Simulation summary

With r²SCAN+rVV10, we obtain for the etch step (*Si)3Si• + IF5(g) → (*Si)3SiF + IF4(g) (the dangling bond taking F from IF5) on Si(111):F with one F per top Si (1.15 nm² surface cell) a ZPE(TS) − ZPE(adsorbed state) of -0.03 eV, a ZPE correction to E_TS (referenced to separated reactants) of -0.02 eV, a zero-point energy change upon adsorption prior to reaction of 0.01 eV and a ΔZPE of reaction (separated reactants → separated products) of -0.03 eV.
Calculations on the reaction O-Hf(NEtMe)3* + Me2NNH2 → O-Hf(NEtMe)2(NHNMe2)* + HNEtMe (co-reactant's ligand exchange; following O-H* + Hf(NEtMe)4 → O-Hf(NEtMe)3* + HNEtMe; the grafted Hf is bonded to one O and one OH of the surface) on alpha-cristobalite SiO₂ (101) surface, single silanol coverage 4.9 /nm² (1.63 nm² surface cell) with r²SCAN+rVV10 yield a change in activation energy on including ZPE, with the adsorbed state as the initial state of -0.03 eV, a zero-point vibrational energy (ZPVE) correction to the TS energy, relative to the separated reactants of 0.01 eV, a ZPE shift of the initial-state adsorption energy (before reaction) of 0.04 eV and a ΔZPE of reaction (separated reactants → separated products) of 0.05 eV.
Calculations on the reaction SiHCl* → SiH* + Cl* (decomposition of an adsorbed fragment; the group's Cl moves to a surface Ge atom that is three or more bonds from its site) bridging neighbouring atoms of two dimers in one row (Ge and Ge) on otherwise clean 1 ML Ge/Si(001)-(2×1) (2.36 nm² surface cell) with r²SCAN+rVV10 yield a zero-point vibrational correction to E_a, from the start of the path of -0.04 eV.
With r²SCAN+rVV10, we obtain for the reaction N2H4(g) → N2H3* + H* (dissociative adsorption; N2H3 goes to the Al atom and H to the N atom) at two bonded surface atoms (bare Al and bare N) on clean (101̄0) surface of AlN (1.23 nm² surface cell) a change in activation energy on including ZPE, with the adsorbed state as the initial state of -0.10 eV, a zero-point vibrational energy (ZPVE) correction to the TS energy, relative to the separated reactants of -0.02 eV, a ZPE shift of the initial-state adsorption energy (before reaction) of 0.08 eV and a ZPE correction to the reaction energy, separated reactants → product of 0.07 eV.
Calculations on the reaction Cl* + H* → HCl(g) (recombinative desorption) at the two atoms of one dimer (Si-Cl and Si-H) on otherwise hydrogen-terminated silicon (001)-(2×1) with one gallium atom in the nearest equivalent top site not bonded to the reaction site (Ga with no H attached, in-plane cell area 2.36 nm2) with r²SCAN+rVV10 (remark: the saddle may be that of another motion) yield a ZPVE correction to the activation barrier of -0.06 eV.
With r²SCAN+rVV10, we obtain for the etch step (*Ge)(*GeH)2GeF + HF(g) + NH3(g) → (*Ge)(*GeH)GeF2 + *GeH2 + NH3(g) (HF breaking the Ge-Ge chain bond, with NH3 as the proton's relay) on H/Ge(110) at a coverage of one H on every top-layer Ge atom (1.36 nm² surface cell) a ΔE_ZPE, adsorbed reactant to TS of -0.12 eV, a zero-point vibrational energy (ZPVE) contribution to the transition state energy relative to isolated reactants of 0.03 eV, a ZPVE correction to ΔE_coads of the two molecules in the pre-reaction state of 0.15 eV and a ΔZPE of reaction (isolated reactants to isolated products) of 0.01 eV.
Calculations on the reaction AsH3(g) → AsH2* + H* (dissociative adsorption; AsH2 goes to the Si atom and H to the Ge atom) at the two atoms of one dimer (bare Si and bare Ge) on clean 2×1 surface of pseudomorphic Si₀.₇₅Ge₀.₂₅(001) with the Si in-plane lattice parameter (in-plane strain −1.0%) (2.36 nm² surface cell) with r²SCAN+rVV10 (remark: one random arrangement of the alloy) yield a change in activation energy on including ZPE, with the adsorbed state as the initial state of -0.09 eV, a zero-point vibrational energy (ZPVE) correction to the TS energy, relative to the separated reactants of -0.02 eV, a ZPE shift of the initial-state adsorption energy (before reaction) of 0.07 eV and a ZPE correction to the reaction energy, separated reactants → product of 0.06 eV.
With r²SCAN+rVV10, we obtain for the reaction N2H4 → NHNH2* + H* (dissociative adsorption) on Ru(0001), with a quarter layer of O in hcp hollows (2×2) (1.01 nm² cell) a change in activation energy on including ZPE, with the adsorbed state as the initial state of -0.16 eV, a zero-point vibrational energy (ZPVE) correction to the TS energy, relative to the separated reactants of -0.07 eV, a ZPE shift of the initial-state adsorption energy (before reaction) of 0.09 eV and a ZPE correction to the reaction energy, separated reactants → product of 0.02 eV.
Calculations on the etch step *TiF3 + *F → TiF4(g) (the Ti is an adatom, and takes F from the terrace) on Ti(0001) with 0.8 F per nm² on its terrace (1.19 nm² cell) with r²SCAN+rVV10 (remark: r2SCAN+rVV10's magnetism here may be an artefact) yield a zero-point vibrational energy correction to the activation barrier of -0.02 eV and a zero-point contribution to ΔE_rxn to the separated products of -0.01 eV.
With r²SCAN+rVV10, we obtain for the reaction O-H* + SiMe2(NMe2)2 → O-SiMe2(NMe2)* + HNMe2 (first ligand exchange) on hydroxylated monoclinic HfO₂(1̄11) surface with terminal and bridging OH densities of 2.3 and 2.3 nm⁻², respectively (1.31 nm² surface cell) a change in activation energy on including ZPE, with the adsorbed state as the initial state of 0.05 eV, a zero-point vibrational energy (ZPVE) correction to the TS energy, relative to the separated reactants of 0.05 eV and a ZPE shift of the initial-state adsorption energy (before reaction) of 0.00 eV.
Calculations on the reaction CH3* + H* → CH4(g) (recombinative desorption) at two bonded surface atoms (Ga-CH3 and P-H) on otherwise clean In₀.₅Ga₀.₅P(110) surface (1.36 nm² surface cell) with r²SCAN+rVV10 (remark: one random arrangement of the alloy) yield a ZPVE correction to the activation barrier of -0.09 eV and a ZPE(separated products) − ZPE(initial state) of 0.02 eV.
Calculations on the reaction SiH2* → SiH* + H* (decomposition of an adsorbed fragment; the group's H moves to a surface Si atom that is two bonds from its site) bridging the two atoms of one dimer (Si and Si) on otherwise clean Si(001)-2×1 with one P atom occupying the closest equivalent top site that is not bonded to the site (2.36 nm² surface cell) with r²SCAN+rVV10 yield a ZPVE correction to the activation barrier of -0.10 eV and a difference in zero-point energy between products and reactants (products minus reactants) of -0.02 eV.